r²SCAN+rVV10 predicts that a gain peak (mostly the bend of OH bonded to Si) in the infrared difference spectrum (after less before, reacting groups only, field normal to the surface, 20 cm-1 line width) of the step O-SiMe3* + ZrCp(NMe2)3 → O-Zr(C5H5)(NMe2)2* + SiMe3(NMe2) (earlier: SiMe3(NMe2) binds at O-H and loses NMe2 as HNMe2) on α-cristobalite SiO2(101) with 4.9 single silanols per nm² (1.6 nm² cell) (remark: such values missed their lab check in r2SCAN+rVV10; the product may have lower forms) has a band position (harmonic approximation) of 1189 cm^-1.